zero-bias junction of FE Hf0.5Zr0.5O2(001) (Pca2_1) with O-terminated RuO2(100) on both sides, 8 cation planes thick, ordered alloy, rutile RuO2 strained to fit the film, abrupt single-domain model, polarization counted from cubic fluorite, with 1/2 O added and 1/2 H added for each outermost cation at its top interface, polarized toward the top interface, at the interface that the polarization points toward; r2SCAN+rVV10 (remark: not checked against measurements; the film reconstructed here); Zr(film)–O(electrode) contacts per unit interface area 6.3 per nm²; length of the shortest contact between zirconium in the film and oxygen in the electrode 2.16 angstrom; mean contact distance d(Zr_film–O_electrode) 2.31 angstrom; Zr(film)–Ru(electrode) contacts per unit interface area 7.6 per nm²; length of the shortest contact between zirconium in the film and ruthenium in the electrode 3.04 angstrom; mean contact distance d(Zr_film–Ru_electrode) 3.34 angstrom